Simulation summary

According to r2SCAN+rVV10, BaMgAgBi2 (space group I-4m2) has a volume-normalized absorption cross section of a small nanosphere in water (400–700 nm) of 11 μm²/μm³ and a volume-normalized absorption cross section of a small nanosphere in water (700–1350 nm) of 8.0 μm²/μm³.